Simulation summary

With PBEsol+DMFT, we obtain for Co$_{3}$Ni (R-3m, No. 166) ((0001) in-plane biaxial strain of +1.5%) a maximum PM-phase persistent d-shell moment of 0.797 Bohr magnetons, a largest instantaneous d-shell moment m$_{inst}$ of 1.627 Bohr magnetons and a quasi-particle mass in units of the bare band mass of 2.183.

With r2SCAN0, we obtain for Li2InBS4 (Aem2) a computed electronic band gap of 4.28 eV.

Calculations on YSc$_{2}$Al$_{2}$N$_{5}$ (R3m, No. 160) ((0001) in-plane biaxial strain of -2%) with DFT (r2SCAN) yield an E$_{strained}$ − E$_{unstrained}$ of 14.71 meV/atom and an average in-plane stress (σ$_{xx}$ + σ$_{yy}$)/2 (tensile > 0) of -10.97 GPa.

Calculations on wurtzite aluminium nitride (applied [11-20]–[1-100] shear of +2.25%) with HISS yield a computed minimum vertical band gap of 6.763 eV, a reciprocal of the direction-averaged inverse hole effective mass of 0.693 m_e, an E$_{strained}$ − E$_{unstrained}$ of 2.313 meV/atom and a σ$_{shear}$ of 3.193 GPa. Experiment gives unstrained AlN (P63mc) a band gap of 6.1 eV.

With DFT (LDA), we obtain for Cr$_{3}$Zn$_{3}$O$_{8}$ (R-3m, No. 166) (120° spin structure) a magnetization M of 0.00 μB/atom.

With optB88-vdW, we obtain for selenious anhydride (SeO$_{2}$) (Pmc2$_{1}$, No. 26) ((100)-plane biaxial strain: +1.5%, cell clamped out of plane) a computed minimum vertical band gap of 4.109 eV.

With DFT (r2SCAN), we obtain for Pt$_{2}$AsN$_{3}$ (P2$_{1}$, No. 4) an average volume per atom of 12.7 A^3/atom.

Calculations on W$_{6}$Si$_{3}$C$_{2}$N (P2, No. 3) ((001) in-plane biaxial strain of -0.5%) with DFT (r2SCAN) yield a first-shell C bond distance (max.) of 2.198 Å.

Calculations on cubic Laves phase YCo$_{2}$ with mBEEF yield a mean density of states in a window of roughly ±0.2 eV centred on E$_{F}$ of 0.740 states/eV per atom, a spin polarisation near the Fermi level of -48.16 % and a largest atomic spin magnetic moment of 1.219 Bohr magnetons.

With r2SCANh, we obtain for Zn4MnSe4Te (I-4) (on the lattice of Cd4MnSe4Te) a computed electronic band gap of 1.52 eV.

With DFT (r2SCAN), we obtain for BAl4As4Sb (I-4m2) a computed electronic band gap of 0.52 eV.

With DFT (PBEsol), we obtain for La8Zn6AlTl (Fmm2) an E$_{f}$ of -0.23 eV per atom.

With DFT (PBEsol), we obtain for HfVSi (P4/nmm, No. 129) an elastic modulus C$_{33}$ of 355.3 GPa, an elastic modulus C$_{44}$ of 115.1 GPa and a Poisson's ratio (Voigt–Reuss–Hill average) of 0.335.

With DFT (r2SCAN), we obtain for TiSn3S7Se (R3m) (+2% uniaxial strain along [0001], other dimensions held) an E$_{strained}$ − E$_{unstrained}$ of 2.541 meV/atom and a σ$_{uniaxial}$ (tensile > 0) of 1.857 GPa.

With DFT (PBEsol), we obtain for GePtO$_{4}$ (I4$_{1}$md, No. 109) an E$_{f}$ of -1.19 eV per atom.

Calculations on Pd$_{7}$Cu (Fm-3m, No. 225) with BEEF-vdW yield an average volume per atom of 15.4 A^3/atom.

Calculations on Sn$_{2}$WMoS$_{8}$ (P3m1, No. 156) (uniaxial strain ∥ [1-100]: -1.5%, transverse dimensions constant) with rev-vdW-DF2 yield an E$_{strained}$ − E$_{unstrained}$ of 2.751 meV/atom and a σ$_{uniaxial}$ (tensile > 0) of -2.817 GPa.

With PBEsol+DMFT, we obtain for FeCo2Pd (P4/mmm) (on the lattice of FeCo2Ni) a maximum PM-phase persistent d-shell moment of 1.973 Bohr magnetons and a largest instantaneous d-shell moment m$_{inst}$ of 2.441 Bohr magnetons.

Calculations on Mg$_{3}$Cu$_{3}$P$_{4}$ (P-43m, No. 215) with r2SCAN+rVV10 (remark: doubtful: it includes the strain energy of another functional's geometry) yield an E$_{f}$ of -0.25 eV per atom.

With r2SCAN+rVV10, we obtain for TaVPd (P4mm) (at 1.5 GPa) a mean density of states in a window of roughly ±0.2 eV centred on E$_{F}$ of 0.867 states/eV per atom.

Calculations on In$_{5}$AlN$_{4}$Sb$_{2}$ (P3m1, No. 156) with DFT (r2SCAN) yield a mean density of states in a window of roughly ±0.4 eV centred on E$_{F}$ of 0.222 states/eV per atom.

With DFT (PBEsol), we obtain for GdGa$_{2}$ (P6/mmm, No. 191) a magnetization M of 2.38 μB/atom.

Calculations on CaCu$_{2}$ZrS$_{4}$ (I222, No. 23) (under 3 GPa) with PET-OMat-S (machine-learned potential) yield an average volume per atom of 19.5 A^3/atom.

With DFT (PBEsol), we obtain for NdNi4Cu (Cmmm) (-1.5% biaxial strain in the (001) plane) a lattice constant a of 4.754 Å, a b lattice parameter of 8.342 Å, a unit-cell parameter c of 3.995 Å, a volumetric mass density of 9.278 g cm⁻³, a mean nearest-neighbour (NN) spacing of 2.449 Å and a first-shell Nd bond distance (max.) of 3.123 Å.